With r²SCAN+rVV10, we obtain for the reaction Hf(NO3)4 → Hf(NO3)3* + NO3* on amorphous HfO$_2$ film surface with an areal OH density of 6.7/nm² (1.19 nm² cell) (remark: not checked against measurements; one patch of a glass that a learned potential made) a ΔE, separated reactants → adsorbed products of -2.81 eV. Calculations on the reaction Al(N(CH3)2)* → Al* + N(CH3)2* on Al-terminated θ-CuAl2(001) with r²SCAN+rVV10//rev-vdW-DF2 (remark: this method puts whole depositions too far uphill) yield a surface reaction energy ΔE, each adsorbate in its own cell of -0.18 eV. Calculations on cyclo[CCHCHCHCH](ads) + O(ads) → cyclo[CCCHCHCH](ads) + OH(ads) on Mo(111) with rev-vdW-DF2 (remark: not checked against measurements) yield a surface reaction energy ΔE, each adsorbate in its own cell of -0.12 eV. Calculations on dissociation of adsorbed cyclo[CH(SiCl$_3$)CHCHCHCH] into cyclo[CH(SiCl$_2$)CHCHCHCH]* and Cl* on Co/Si-terminated CoSi(100) with RPBE//rev-vdW-DF2 (remark: not checked against measurements) yield a surface reaction energy ΔE, each adsorbate in its own cell of -0.80 eV. Calculations on the reaction O-H* + acetone → O-(acetone·H)* on amorphous SiO$_2$ film surface with an areal OH density of 4.1/nm² (1.45 nm² cell) with rev-vdW-DF2//r²SCAN+rVV10 (remark: not checked against measurements; one patch of a glass that a learned potential made; the slab has a lower form) yield an annealed-surface reaction energy, separated reactants to adsorbed products of -0.50 eV. Calculations on the etch step SF4(g) → F (on 1 Ga) + SF3 (on 1 Ga and 1 N) (SF4 breaking its S-F bond) on clean GaN(10$\bar{1}$0) surface (0.99 nm² cell) with r²SCAN+rVV10 (remark: not checked against measurements) yield an energy of the product state with respect to the non-interacting reactants of -2.33 eV. Calculations on the reaction CH3N(CH)CH2* → CH3N(CH)CH* + H* on Al/Rh-terminated RhAl(110) with r²SCAN+rVV10//rev-vdW-DF2 (remark: not checked against measurements) yield a surface reaction energy ΔE, each adsorbate in its own cell of 0.26 eV. With r²SCAN+rVV10, we obtain for the reaction Zr-O + H2O → Zr-OH + H-O of one molecule with one Zr-O bond in ZrSiO$_4$ in non-crystalline form (at one 1.99 Å bond picked as typical, with the attacked Zr bonded to 8 O, and the leaving O to 1 Si and 1 Zr at an angle of 160° to the bond) (remark: this method missed its lab check on reaction energies; a learned potential made the glass; other bonds change too; the search is unsure in glasses with a metal; the attacked bond doesn't fully break) a ΔE$_{rxn}$ (vs. free molecule + empty glass, negative = favourable) of 0.78 eV.